formula	functional	remark	result
amorphous Nb2O5 on monolayer MoSe2	r2SCAN with hybrid band edges	a learned potential made the glass; this method failed its lab check	electron barrier -0.272 eV
tetragonal TiSb₂(112)/SiC(111)B [F4̄3m] interface	r2SCAN+rVV10 with HSE06 band edges	this method failed a lab check: a barrier's change between two metals on one substrate	electron barrier 0.88 eV; hole barrier 1.35 eV
Pb(111) coating on Pb-terminated PbTiO₃(100)	r2SCAN+rVV10 with HSE06 band edges	-	electron barrier 1.15 eV
V₂C on an InGaP₂(001) substrate	r2SCAN with HSE06 band edges	this method failed its lab check	electron barrier 0.86 eV; hole barrier 0.87 eV
AuCu3-type TmIn₃(110)/cubic Bi₂Sn₂O₇(110) interface	r2SCAN+rVV10 with HSE06 band edges	this method failed a lab check: a barrier's change between two metals on one substrate; 4f levels left out	electron barrier 0.29 eV
monolayer BiOBr on TaN(100)	r2SCAN+rVV10 with HSE06 band edges	this method failed a lab check: a barrier's change between two contacts, against spectra	electron barrier -0.888 eV